Computed values

formula  case  functional  remark  solution energy (taking up bixbyite Sm2O3 and giving off monoclinic HfO2) [eV per Sm]
vacuum-separated HfO$_{2}$ (001) slab containing 6 cation planes and constructed from the non-centrosymmetric orthorhombic structure (space group Pca2_1)  polar axis c, 1×2 cell, with 2 × (OH⁻ added on the positive face and H⁺ added on the negative face), doped with 2 Sm for Hf and 1 O vacancy per 52 Å² cell, dopants in the middle layers  r²SCAN on r²SCAN+rVV10 geometries  not checked against measurements; the doped film is only metastable  -0.068